Calculations on Se substituting for S in Sc2InS4 (I41/amd) (1 in 16) with r2SCAN yield a ΔE_sub of 0.40 eV.

Calculations on the Ca5RhPd4 (110) surface (P4/mmm) (9.9 Å thin film) with PBEsol yield a workfunction of 3.09 eV.